DFT results

| compound | space group | functional | D_calc [g/cm3] | energy relative to the most stable decomposition products [meV atom⁻¹] | atomisation energy per atom [eV/atom] |
|---|---|---|---|---|---|
| monoclinic ordered Cs0.5Na0.5InF3 | Pc | r²SCAN | 4.84 | 34 | 3.91 |